| Crystal | Symmetry | Method | Result |
|---|---|---|---|
| triclinic C4H12BN | P-1 | r²SCAN+rVV10 | N quadrupolar coupling magnitude 1.98 MHz; frequency of the uppermost N NQR line 1.74 MHz |
| monoclinic PuK2SbS4 | P2/m | hybrid DFT (HSE06) | computed direct band gap 2.00 eV |
| La6SnAs2Te3 | C2/m | r²SCAN+rVV10 | tellurium 5s density of states at the Fermi energy per eV per tellurium atom 0.002; tellurium 5p density of states at the Fermi energy per eV per tellurium atom 0.067 |
| rhombohedral MnHg3Br8 | R-3m | r²SCAN+U+rVV10 | cell volume per atom 28.9 Å³/atom |
| YAuSnTe3 | Pnma | r²SCAN+rVV10 | m*_DOS (electrons) 1.8 m0; effective density of states in the conduction band at 300 K 6.2e+19 cm⁻³; gap to the next-higher conduction band 0.00 eV; hole effective mass mp* 0.30 m0; hole DOS effective mass 0.71 m0; effective valence band density of states (300 K) 1.5e+19 cm⁻³ |
| C9H19BN4O5 | Cc | r²SCAN+rVV10 | 2p-projected electron count per O site in the occupied bands 4.7; DOS-weighted average of E − E_VBM over occupied O 2p states -4.04 eV; 2p-projected electron count per N site in the occupied bands 3.1; DOS-weighted average of E − E_VBM over occupied N 2p states -5.50 eV |
| cubic PdNbTaTi | F-43m | DFT (r2SCAN) | dNN(Ta–Nb) 2.78 Å; dNN(Ti–Nb) 2.78 Å; dNN(Ti–Pd) 2.78 Å |
| monoclinic Y2Br3 | C2/m | r²SCAN+rVV10 | electron effective mass along b 0.96 m0; electron m* (∥ c) 1.6 m0; effective electron mass along a* 32 m0 |